Simulation summary

SCAN run on ordered Sr0.5Ca0.5O (P-3m1), P-3m1 configuration, 38% heteroatomic pairs (remark: doubtful: it includes the strain energy of another functional's geometry) finished: enthalpy of formation = -3.03 eV/atom